HSE06 gives the oxygen–manganese complex (O$_{N}$–Mn$_{Ga}$) in wurtzite GaN (space group P6$_{3}$mc, #186) (energetically preferred configuration in each charge state) (remark: not checked against measurements) a lowest principal value of the elastic dipole (positive if it expands the crystal) (charge 0) of 4.3 eV, a middle principal value of the elastic dipole (positive if it expands the crystal) (charge 0) of 4.9 eV and a highest principal value of the elastic dipole (positive if it expands the crystal) (charge 0) of 5.6 eV.

DD-r²SCAN predicts that the chlorine–beryllium complex (Cl$_{O}$–Be$_{Ga}$) in beta-Ga$_{2}$O$_{3}$ (energetically preferred configuration in each charge state) (remark: not checked against measurements) has a lowest principal value of the elastic dipole (positive if it expands the crystal) (charge 0) of -1.5 eV, a middle principal value of the elastic dipole (positive if it expands the crystal) (charge 0) of -1.1 eV and a highest principal value of the elastic dipole (positive if it expands the crystal) (charge 0) of 9.0 eV.

DD-r²SCAN predicts that the aluminum–aluminum complex (Al$_{Zr}$–Al$_{Zr}$) in monoclinic O$_{2}$Zr (energetically preferred configuration in each charge state) (remark: not checked against measurements) has a lowest principal value of the elastic dipole (positive if it expands the crystal) (charge 0) of -30.7 eV, a middle principal value of the elastic dipole (positive if it expands the crystal) (charge 0) of -14.1 eV and a highest principal value of the elastic dipole (positive if it expands the crystal) (charge 0) of -1.7 eV.

PBEsol gives a substitutional sulfur atom (S$_{Al}$) in fcc Al (remark: this method missed its lab check) a lowest principal value of the elastic dipole (positive if it expands the crystal) of 1.2 eV, a middle principal value of the elastic dipole (positive if it expands the crystal) of 2.7 eV and a highest principal value of the elastic dipole (positive if it expands the crystal) of 2.7 eV.

DD-r²SCAN predicts that La on Zr's site next to Y on Zr's site in HfZrO4 (space group Pc) (an ordered alloy, in its lowest form at each charge) (remark: not checked against measurements) has a lowest principal value of the elastic dipole (positive if it expands the crystal) (charge 0) of 14.6 eV, a middle principal value of the elastic dipole (positive if it expands the crystal) (charge 0) of 31.3 eV and a highest principal value of the elastic dipole (positive if it expands the crystal) (charge 0) of 38.3 eV.

r²SCAN predicts that the oxygen–germanium complex (O$_{C}$–Ge$_{Si}$) in 4H-CSi (space group P6$_{3}$mc, #186) (energetically preferred configuration in each charge state) (remark: not checked against measurements) has a lowest principal value of the elastic dipole (positive if it expands the crystal) (charge 0) of -4.6 eV, a middle principal value of the elastic dipole (positive if it expands the crystal) (charge 0) of 7.1 eV and a highest principal value of the elastic dipole (positive if it expands the crystal) (charge 0) of 20.2 eV.

HSE06 predicts that the niobium–nitrogen complex (Nb$_{Hf}$–N$_{O}$) in monoclinic HfO$_{2}$ (energetically preferred configuration in each charge state) (remark: the pair may not be bound; the supercell may bias an open shell's anisotropy; not checked against measurements) has a lowest principal value of the elastic dipole (positive if it expands the crystal) (charge -2, Fermi level at the valence band top) of 1.9 eV, a middle principal value of the elastic dipole (positive if it expands the crystal) (charge -2, Fermi level at the valence band top) of 2.7 eV and a highest principal value of the elastic dipole (positive if it expands the crystal) (charge -2, Fermi level at the valence band top) of 12.0 eV.

HSE06 predicts that As on Ge's site next to Bi on Ge's site in diamond-cubic Ge (space group Fd-3m) (in its lowest form at each charge) (remark: the pair may not be bound) has a lowest principal value of the elastic dipole (positive if it expands the crystal) (charge +2, Fermi level at the valence band top) of 8.9 eV, a middle principal value of the elastic dipole (positive if it expands the crystal) (charge +2, Fermi level at the valence band top) of 9.5 eV and a highest principal value of the elastic dipole (positive if it expands the crystal) (charge +2, Fermi level at the valence band top) of 9.5 eV.

HSE06 predicts that the vacancy–scandium complex (V$_{O}$–Sc$_{Mg}$) in rocksalt MgO (energetically preferred configuration in each charge state) (remark: the pair may not be bound; the supercell may bias an open shell's anisotropy; not checked against measurements) has a lowest principal value of the elastic dipole (positive if it expands the crystal) (charge +2, Fermi level at the valence band top) of 8.4 eV, a middle principal value of the elastic dipole (positive if it expands the crystal) (charge +2, Fermi level at the valence band top) of 8.9 eV and a highest principal value of the elastic dipole (positive if it expands the crystal) (charge +2, Fermi level at the valence band top) of 8.9 eV.

PBEsol predicts that the vacancy–gold complex (V$_{Nb}$–Au$_{Nb}$) in bcc Nb (lowest-energy state along the hop path) (remark: this method missed its lab check) has a lowest principal value of the elastic dipole (positive if it expands the crystal) of -11.1 eV, a middle principal value of the elastic dipole (positive if it expands the crystal) of -11.1 eV and a highest principal value of the elastic dipole (positive if it expands the crystal) of -8.6 eV.

PBEsol predicts that the vacancy–indium complex (V$_{Sc}$–In$_{Sc}$) in cubic O$_{3}$Sc$_{2}$ (lowest-energy state along the hop path) (remark: a rival form or path lies close; not checked against measurements) has a lowest principal value of the elastic dipole (positive if it expands the crystal) (charge -3, Fermi level at the valence band top) of 11.2 eV, a middle principal value of the elastic dipole (positive if it expands the crystal) (charge -3, Fermi level at the valence band top) of 13.4 eV and a highest principal value of the elastic dipole (positive if it expands the crystal) (charge -3, Fermi level at the valence band top) of 19.7 eV.

DD-r²SCAN gives zinc substituting for aluminum (Zn$_{Al}$) in rhombohedral perovskite AlLaO$_{3}$ (energetically preferred configuration in each charge state) (remark: rough, as the host's stress is far from linear; the supercell may bias an open shell's anisotropy; not checked against measurements) a lowest principal value of the elastic dipole (positive if it expands the crystal) (charge 0) of 5.3 eV, a middle principal value of the elastic dipole (positive if it expands the crystal) (charge 0) of 13.4 eV and a highest principal value of the elastic dipole (positive if it expands the crystal) (charge 0) of 15.9 eV.